Calculated properties

compound, space group, system, functional, remark, result
Ca4Cu3Zn2P5, P63/mmc, -, r²SCAN + spin-orbit coupling, "The undoped crystal's own electrons and holes change the coefficient by 10 μV/K or more up to 10¹⁹ per cm³ at 300 K, up to 10¹⁹ at 600 K and up to 10²⁰ at 900 K, and the second set's often at heavier doping and lower temperature too. Those values hang on the gap, and on giving electrons and holes the same relaxation time. r2SCAN usually makes a gap too narrow. HSE06 gives these bands a gap of 0.59 eV", undoped Seebeck coefficient at 300 K in the density-of-states scattering model 208 μV K⁻¹; undoped Seebeck coefficient at 600 K in the density-of-states scattering model 163 μV K⁻¹; undoped Seebeck coefficient at 900 K in the density-of-states scattering model 128 μV K⁻¹
Ga2Se2S, Cc, -, DFT-r2SCAN, -, "rms vibrational amplitude of Ga in the a direction at 298 K 0.109 angstrom; Ga rms displacement from equilibrium along b, ⟨u_b²⟩^(1/2), at 298 K 0.108 angstrom; rms thermal displacement of Ga atoms parallel to c at 298 K 0.103 angstrom; rms vibrational amplitude of Se in the a direction at 298 K 0.122 angstrom; Se rms displacement from equilibrium along b, ⟨u_b²⟩^(1/2), at 298 K 0.110 angstrom; rms thermal displacement of Se atoms parallel to c at 298 K 0.130 angstrom"
orthorhombic AgCaP, "Pnma, no. 62", -, DFT-r2SCAN, -, upper limit of the phonon spectrum 296 1/cm; frequency of the uppermost LO branch as q → 0 295 1/cm; phonon band center 165 1/cm; Debye characteristic temperature from the first moment of the phonon spectrum 316 K; maximum phonon gap 10 1/cm; ZPE 30.6 meV per atom
tetragonal WCrBiO6, "P4_2nm, no. 102", evaluated at temperature T = 600 K, r²SCAN+U, -, frequency ω at which the normalized cumulative κ_L of 100 nm grains reaches 50% 69 1/cm; frequency ω at which the normalized cumulative κ_L of 100 nm grains reaches 90% 491 1/cm
rhombohedral YLiSeS, "R3m, no. 160", -, DFT-r2SCAN, -, Li root mean square displacement (1D RMSD) at 0 K 0.119 angstrom; Y root mean square displacement (1D RMSD) at 0 K 0.041 angstrom; Se root mean square displacement (1D RMSD) at 0 K 0.043 angstrom; S root mean square displacement (1D RMSD) at 0 K 0.053 angstrom
AsTeS2, P1, holes, r²SCAN + spin-orbit coupling, "The undoped crystal's own electrons and holes change the coefficient by 10 μV/K or more up to 10¹⁸ per cm³ at 900 K, and the second set's often at heavier doping and lower temperature too. Those values hang on the gap, and on giving electrons and holes the same relaxation time. r2SCAN usually makes a gap too narrow. HSE06 gives these bands a gap of 1.45 eV", max. power factor/τ (T = 300 K) 14 ×10¹⁰ W/(m K² s); max. power factor/τ (T = 600 K) 26 ×10¹⁰ W/(m K² s); max. power factor/τ (T = 900 K) 29 ×10¹⁰ W/(m K² s)
monoclinic ordered AgGaSe0.5S1.5, "C2, no. 5", -, DFT-r2SCAN, -, elastic tensor component C11 88.7 GPa; elastic tensor component C12 55.8 GPa; elastic tensor component C13 49.7 GPa; elastic tensor component C22 82.6 GPa; elastic tensor component C23 57.1 GPa; elastic tensor component C33 93.3 GPa
SrSnS3, Pnma, holes, HSE06 + spin-orbit coupling, -, max. power factor/τ (T = 300 K) 15 ×10¹⁰ W/(m K² s); max. power factor/τ (T = 600 K) 28 ×10¹⁰ W/(m K² s); max. power factor/τ (T = 900 K) 38 ×10¹⁰ W/(m K² s)